Calculated properties

| Formula | Space group | Theory | Remark | Formation energy referenced to the I-42m phases of Cu3AsSe4 and Au3AsSe4 [meV atom⁻¹] |
|---|---|---|---|---|
| Cu2AuAsSe4 | I-42m | r2SCAN+D4 | doubtful: it includes the strain energy of another functional's geometry | -5.044 |